Computed values

CuN$_2$F$_2$ in C2/m by r²SCAN+rVV10 -> net moment 0.00 μB per atom
Cr$_2$N in P2/c by HSE06 hybrid DFT -> calculated band gap 0.57 eV [measured: Cr2N (P-31m): band gap = 0 eV (metallic, no gap)]